DFT results

Crystal & Symmetry & System & Functional & Remark & Result \\
\hline
Ca2Sn2SeS3 & I4/mmm & - & WC & doubtful: it includes the strain energy of another functional's geometry & heat of formation -1.4 eV/atom \\
Ru-Al compound RuAl$_{2}$ & Fm$\bar{3}$m & - & PBEsol+DMFT & - & maximum long-time d-shell magnetic moment in the paramagnetic phase 0.080 μ_B; highest instantaneous on-site magnetic moment of the d electrons 1.341 μ_B; quasiparticle mass renormalisation 1.086 \\
MgMnPt$_{2}$N (magnesium manganese platinum nitride) & P4/mmm & - & PBEsol+DMFT & not the ground state & maximum long-time d-shell magnetic moment in the paramagnetic phase 3.280 μ_B; highest instantaneous on-site magnetic moment of the d electrons 3.475 μ_B \\
NaP$_{3}$O$_{8}$ & C2/m & -2% uniaxial strain along [001] & HSE & - & cell volume per atom 11 Å³/atom \\
Zn8SSe7 & P3m1 & - & HSE & - & heat of formation -0.9 eV/atom \\
Mo$_{3}$NbSe$_{8}$ (molybdenum niobium selenide) & P$\bar{6}$m2 & - & rev-vdW-DF2 & - & heat of formation -0.7 eV/atom \\
IrLaSbO$_{6}$ & P312 & -4.5% biaxial strain in the (0001) plane & MACE-MPA-0 (machine-learned potential) & - & strain-induced change in total energy 35.90 meV atom⁻¹; average in-plane normal stress (+ tensile, − compressive) -9.310 GPa \\
W-Ta-Al compound WTa$_{2}$Al$_{8}$ & C2/m & -3% uniaxial strain along [001], other dimensions held & PET-MAD-S 1.6 (machine-learned potential) & - & strain-induced change in total energy 10.97 meV atom⁻¹; tension-positive uniaxial stress -7.984 GPa \\